{"formula": "lead iodide", "sg": "C2", "xc": "GGA-PBE", "net magnetic moment [μB per atom]": 0.0}
{"formula": "Mg(OH)2·2H2O", "sg": "I-4m2", "xc": "r2SCAN+D3", "volume [Å³ per atom]": 6}
{"formula": "BeVO2 (beryllium vanadium oxide)", "sg": "P3m1", "xc": "r2SCAN+U", "density [g/cm³]": 4.39, "energy above competing phases [meV/atom]": 230}
{"formula": "CsRb2As (cesium rubidium arsenide)", "sg": "P63mc", "xc": "HSE", "calculated band gap [eV]": 0.4}
{"formula": "TiFe5Si2", "sg": "R-3m", "xc": "r2SCAN+rVV10", "density [g/cm³]": 7.30, "energy above competing phases [meV/atom]": 46, "cohesive energy [eV/atom]": 5.24, "states at Fermi level [per eV per atom]": 0.23}
{"formula": "NiGeAs2O6", "sg": "R3", "xc": "r2SCAN+rVV10", "volume [Å³ per atom]": 13}
{"formula": "Sc3Mg2NiPb3 intermetallic", "sg": "P63/mcm", "xc": "r²SCAN", "density [g/cm³]": 7.17, "energy above competing phases [meV/atom]": 61, "cohesive energy [eV/atom]": 3.54, "states at Fermi level [per eV per atom]": 0.45}
{"formula": "PaRu3B (protactinium ruthenium boride)", "sg": "Pm-3m", "xc": "r²SCAN", "formation energy [eV per atom]": -0.6}
{"formula": "Mn2BiSb (manganese bismuth antimonide)", "sg": "P-6m2", "xc": "r²SCAN", "volume [Å³ per atom]": 23}
{"formula": "YGa3 intermetallic", "sg": "P63/mmc", "xc": "r²SCAN", "net magnetic moment [μB per atom]": 0.0}
{"formula": "CeMn2O6 (cerium manganese oxide)", "sg": "P-31m", "xc": "r2SCAN+U", "remark": "the magnetic order is undecided", "net magnetic moment [μB per atom]": 0.0}
{"formula": "Yb2Pt3 intermetallic", "sg": "R-3m", "xc": "r²SCAN", "net magnetic moment [μB per atom]": 0.0}
{"formula": "MnPCl8", "sg": "I-4", "xc": "GGA-PBE", "volume [Å³ per atom]": 67}
{"formula": "LiCuAl2Se4 (lithium copper aluminum selenide)", "sg": "Pc", "xc": "r²SCAN", "formation energy [eV per atom]": -1.0}
{"formula": "La2S3", "sg": "Pnma", "xc": "GGA-PBE", "calculated least direct gap [eV]": 1.04, "experiment": "La2S3 (γ, Th3P4-defect structure, I-43d): optical gap = 2.9 eV"}
{"formula": "ThMgAl intermetallic", "sg": "Imma", "xc": "r²SCAN", "formation energy [eV per atom]": -0.2}
{"formula": "NbKrIBr4", "sg": "P-1", "xc": "r2SCAN+rVV10", "formation energy [eV per atom]": -0.8}
{"formula": "Mn4NiZnB4 (manganese nickel zinc boride)", "sg": "Pmm2", "xc": "r²SCAN", "bulk modulus [GPa]": 181}
{"formula": "BaGe2As2", "sg": "P42mc", "xc": "HSE", "calculated least direct gap [eV]": 0.89}
{"formula": "MgHg2", "sg": "I4/mmm", "case": "compare: mixture", "xc": "PBEsol against the same mixture", "energy in PBEsol above the mixture of its competing phases [meV per atom]": -16}
{"formula": "CoVCl6", "sg": "R3", "xc": "r2SCAN+U", "density [g/cm³]": 2.77, "energy above competing phases [meV/atom]": 22}
{"formula": "Sr2Mn2BiAs3 (strontium manganese bismuth arsenide)", "sg": "Cm", "xc": "r²SCAN", "density [g/cm³]": 5.95, "energy above competing phases [meV/atom]": 33, "cohesive energy [eV/atom]": 3.49, "states at Fermi level [per eV per atom]": 0.06}
{"formula": "KZnSb2 (potassium zinc antimonide)", "sg": "P4/nmm", "xc": "GGA-PBE", "net magnetic moment [μB per atom]": 0.0}
{"formula": "calcium zirconium borate", "sg": "R-3", "xc": "r2SCAN+U", "calculated least direct gap [eV]": 5.05}
{"formula": "LiLa2VO6 (lithium lanthanum vanadium oxide)", "sg": "P21/c", "xc": "HSE", "calculated band gap [eV]": 3.3}
{"formula": "LiOsMoO6 (lithium osmium molybdenum oxide)", "sg": "P1", "xc": "r²SCAN", "density [g/cm³]": 5.94, "energy above competing phases [meV/atom]": 172, "cohesive energy [eV/atom]": 5.21}
{"formula": "Fe2Se3", "sg": "Imm2", "xc": "r²SCAN", "volume [Å³ per atom]": 24}
{"formula": "Ba2AgBS4", "sg": "Amm2", "xc": "r2SCAN+rVV10", "net magnetic moment [μB per atom]": 0.0}
{"formula": "Hg4O2BrF", "sg": "P-1", "xc": "r2SCAN+rVV10", "volume [Å³ per atom]": 20}
{"formula": "scandium oxychloride", "sg": "Pmmn", "xc": "HSE", "calculated least direct gap [eV]": 6.00}
{"formula": "tetragonal copper manganese arsenide", "xc": "r2SCAN+rVV10", "formation energy [eV per atom]": -0.3}
{"formula": "Cs2FeF5 (cesium iron fluoride)", "sg": "P4/mmm", "xc": "r2SCAN+U", "net magnetic moment [μB per atom]": 0.0}